Simulation summary

trigonal Hf2N3Sc (P-3m1) was studied in r2SCAN, where its average volume per atom equals 11.5 Å^3/atom.
Within r2SCAN+rVV10, orthorhombic N3VZn2 (100) (Cmc21) is found to have a semilocal EA of 4.10 eV and an IE (semilocal DFT) of 5.55 eV.
Within derived from a search for surface states (r2SCAN), ZnV2O6 (C2/m) (remark: may differ on a face or cut of like energy) is found to have a semi-local surface gap normalised to the bulk value, E_g,surf/E_g,bulk of 97 %.
triclinic Ba8Bi8In8O48Sr7Zr (11-1) (P1) was studied in r2SCAN, where its E_surf equals 1.07 J m-2.